r²SCAN predicts that the Mn-Co-Zn compound Mn2CoZn (P4mm) has a mean atomic volume of 13 Å3/atom.

PET-OMat-S (machine-learned potential) predicts that Zr4Fe2Pd2Bi3Sb (C2) has a mean atomic volume of 21 Å3/atom.

GGA-PBEsol predicts that the vanadium platinum silicide V6PtSi (Pm-3) has a mean atomic volume of 13 Å3/atom.

r2SCAN+SOC predicts that ordered Ti0.5Zr0.5TaSi (I4mm) has a mean atomic volume of 17 Å3/atom.